Calculated properties

PET-MAD-S 1.6+D3(BJ) (machine-learned potential) run on brucite MgH2O2, freestanding sheet, number of layers: 1 finished: cleavage energy = 0.63 J/m2